According to WC, KInO2 [R-3m] has a calculated minimum direct energy gap of 2.350 eV.

At the r2SCAN level, KCuH2 [C2/m] (uniaxial [001] strain of +3%) shows an E_strained − E_unstrained of 1.663 meV per atom and a tension-positive uniaxial stress of 1.113 GPa.

At the LDA level, TlInCl4Br2 [P1] (remark: doubtful: it includes the strain energy of another functional's geometry) shows a formation energy of -1.05 eV/atom.

At the SCAN level, Pt2CuAs [Fm-3m] shows a calculated band-gap energy of 0.00 eV.